Computed values

When a 3-atom Nb cluster on bare W-terminated WC(0001) (most stable configuration found, no reaction with the surface) is calculated with RPBE (remark: the same calculation in r2SCAN+rVV10 missed its lab check), the binding energy per atom against isolated adatoms (positive if bound) is 0.38 eV, the energy to detach one atom as an isolated adatom is 0.62 eV, the energy per atom relative to the bulk metal is 0.65 eV and the binding energy per atom against free atoms (positive if bound) is 5.73 eV.
When the clean TiC(100) surface with an adsorbed Mg_5 cluster (most stable configuration found, no reaction with the surface) is calculated with r²SCAN+rVV10 (remark: this method missed its lab check; a larger cell may hold a lower, longer shape), the binding energy per atom against isolated adatoms (positive if bound) is 0.51 eV, the energy to detach one atom as an isolated adatom is 0.63 eV, the energy per atom relative to the bulk metal is 0.14 eV, the binding energy per atom against free atoms (positive if bound) is 1.67 eV and the energy to split into adsorbed clusters of 3 and 2 atoms is 0.85 eV.
We ran rev-vdW-DF2 on Ag_4 on clean Ge(100)-p(2×2) with buckled dimers (most stable configuration found, no reaction with the surface) (remark: the same calculation in r2SCAN+rVV10 missed its lab check; may include a change of the surface itself) and found that its binding energy per atom against isolated adatoms (positive if bound) is 0.22 eV.
When the clean GaN(10-10) surface with an adsorbed Co_3 cluster (most stable configuration found, no reaction with the surface) is calculated with DFT (PBEsol) (remark: the same calculation in r2SCAN+rVV10 missed its lab check; the intact adatom is only metastable; a much lower form may have been missed), the binding energy per atom against isolated adatoms (positive if bound) is 0.87 eV and the energy to detach one atom as an isolated adatom is 1.21 eV.
We ran HSE06+D3(BJ)//r²SCAN+rVV10 on the clean MgO(100) surface with an adsorbed Sb_6 cluster (most stable configuration found, no reaction with the surface) (remark: the same calculation in r2SCAN+rVV10 missed its lab check) and found that its binding energy per atom against isolated adatoms (positive if bound) is 1.69 eV, its binding energy per atom against free atoms (positive if bound) is 2.58 eV and its energy to split into adsorbed clusters of 4 and 2 atoms is 1.14 eV.
When adsorbed Sb cluster of size n = 6 on Al(111) (most stable configuration found, no reaction with the surface) is calculated with DFT (PBEsol) (remark: the same calculation in r2SCAN+rVV10 missed its lab check), the binding energy per atom against isolated adatoms (positive if bound) is -0.16 eV, the energy to detach one atom as an isolated adatom is -0.18 eV, the binding energy per atom against free atoms (positive if bound) is 3.40 eV, the energy to split into adsorbed clusters of 4 and 2 atoms is -0.05 eV and the energy to split into adsorbed clusters of 3 and 3 atoms is -0.23 eV.
When a 5-atom zinc nucleus on the surface of monolayer MoTe2 (most stable configuration found, no reaction with the surface) is calculated with rev-vdW-DF2 (remark: the same calculation in r2SCAN+rVV10 missed its lab check), the binding energy per atom against isolated adatoms (positive if bound) is 0.18 eV, the energy to detach one atom as an isolated adatom is 0.31 eV, the energy per atom relative to the bulk metal is 0.77 eV, the binding energy per atom against free atoms (positive if bound) is 0.34 eV and the energy to split into adsorbed clusters of 3 and 2 atoms is 0.37 eV.
We ran DFT (PBEsol) on a 2-atom Pt cluster on bare InP(110) (lowest form found, including any reaction with the surface) (remark: the same calculation in r2SCAN+rVV10 missed its lab check; an atom lies within the surface; may include a change of the surface itself; it reacts with the surface, and a lower structure may well be missing) and found that its binding energy per atom against isolated adatoms (positive if bound) is 0.05 eV.